Computed values

| compound | symmetry | method | remark | result |
|---|---|---|---|---|
| SrIrPdGe$_2$ | P4/nmm | r²SCAN | - | K$_0$ 117 GPa |
| Ba2V3F10 | C2/m | r2SCAN+U | - | energy above hull (E$_{hull}$) 0.0 meV per atom; volumetric mass density 4.83 g cm⁻³ |
| Zr3InB | Pm-3m | r²SCAN | - | average QTAIM charge of Zr 1.33 e; average QTAIM charge of In -1.61 e; average QTAIM charge of B -2.38 e |
| AgRuO$_4$ | P$\bar{1}$ | HSE06 | - | calculated E$_g$^dir 1.31 eV |
| C2H9ClFeN3O3S | P-1 | r2SCAN+rVV10 | - | effective hole mass along a direction 10 degrees from the crystallographic b axis 3.9 m0; hole effective mass at 15° from the a* axis 19 m0; valence-band hole effective mass at an angle of 3° to the reciprocal axis c* 40 m0 |
| LaCu$_4$In$_8$ | I4/mmm | r²SCAN | - | average QTAIM charge of La 1.34 e; average QTAIM charge of Cu -0.24 e; average QTAIM charge of In -0.05 e |
| Co2NaF5 | Cmcm | r2SCAN+U | - | modulus of rigidity 23.3 GPa; E 63.3 GPa; Poisson ratio 0.36; volumetric mass density 3.82 g cm⁻³; bulk modulus (K) 73.5 GPa; universal anisotropic index 0.54 |
| CaIr$_3$Ge$_7$ | R$\bar{3}$c | r²SCAN | - | N(E$_F$) 0.26 per eV per atom |
| ThTa$_4$O$_{12}$ | I4/mmm | r²SCAN | - | electron effective mass for density of states calculations 0.51 m0; conduction-band effective DOS at 300 K 9e+18 cm^-3; gap to the next-higher conduction band 0.52 eV; m$_h$* 3.1 m0; m*$_{DOS}$,h 3.1 m0; N$_V$ (300 K) 1.4e+20 cm^-3 |
| SrMg3Si2 | C2/m | r²SCAN | - | modulus of rigidity 35.0 GPa; E 85.3 GPa; Poisson ratio 0.22; volumetric mass density 2.63 g cm⁻³; bulk modulus (K) 50.8 GPa; universal anisotropic index 0.23 |
| Na$_3$Dy$_3$SnSe$_8$ | R$\bar{3}$m | HSE06 | 4f levels left out | calculated bandgap 0.83 eV |
| Zr2CuSb3 | P-4m2 | r²SCAN | - | minimum Cu–Sb interatomic distance 2.78 angstrom; minimum Zr–Sb interatomic distance 2.94 angstrom |
| CaIr$_4$P$_3$ | P4/mmm | r²SCAN | - | Ca 3d partial density of states at the Fermi level per eV per Ca atom 0.16; Ir 5d partial density of states at the Fermi level per eV per Ir atom 0.22; P 3p partial density of states at the Fermi level per eV per P atom 0.14 |
| Nb$_2$GaB | P6$_3$/mmc | r²SCAN | - | Nb 4d PDOS per atom integrated over occupied states 4.1; mean energy of the filled niobium 4d states measured from the Fermi level -2.50 eV; Ga 4s PDOS per atom integrated over occupied states 1.2; mean energy of the filled gallium 4s states measured from the Fermi level -5.98 eV; Ga 4p PDOS per atom integrated over occupied states 2.1; mean energy of the filled gallium 4p states measured from the Fermi level -2.43 eV |
| Ni$_3$Te$_2$Se$_4$ | C2/m | r²SCAN | - | mean Ni Bader volume 11.8 Å³; mean Te Bader volume 25.7 Å³; mean Se Bader volume 22.4 Å³ |
| LaRhIn$_5$ | P4/mmm | r²SCAN | - | real part of the dielectric constant at a wavelength of 633 nm -3.8; dielectric loss factor ε″ at 633 nm wavelength 25 |
| Cs$_3$Y(BO$_3$)$_2$ | P$\bar{3}$m1 | r²SCAN | - | energy above hull (E$_{hull}$) 9 meV per atom; cohesion energy 5.58 eV per atom; volumetric mass density 4.75 g cm⁻³ |
| Sc$_3$Zr$_2$Zn$_3$ | Immm | r²SCAN | - | unscreened Drude plasma energy 3.13 eV; lowest principal unscreened plasma frequency 2.56 eV; lowest plasmon frequency 14.05 eV; solar absorptance at zero transmittance 42 %; visible light transmission (VLT) through a 10 nm film 22 %; hyperbolic bandwidth 0.00 eV |
| chromium titanium aluminum carbide | P6$_3$/mmc | r²SCAN | - | C11 353 GPa; C12 64.2 GPa; C13 82.4 GPa; C33 339 GPa; C44 132 GPa |
| La$_2$PtSn$_4$ | Amm2 | r²SCAN | - | ε$_2$^inter(3 eV) 15; ε$_2$^inter(5 eV) 9.2 |
| BaNiGe3 | I4mm | r²SCAN | - | ε$_2$^inter(3 eV) 17; ε$_2$^inter(5 eV) 9.4 |
| NaUCl$_4$ | C2/m | r2SCAN+rVV10 | - | magnetic moment 0.50 Bohr magnetons per atom |
| TlHSO$_4$ | P2$_1$/c | r2SCAN+rVV10 | - | mean Tl Bader volume 28.7 Å³; mean H Bader volume 1.3 Å³; mean S Bader volume 3.6 Å³; mean O Bader volume 15.9 Å³ |
| Y$_2$Co$_2$Sn$_2$C | C2/m | r²SCAN | - | K$_0$ 105 GPa |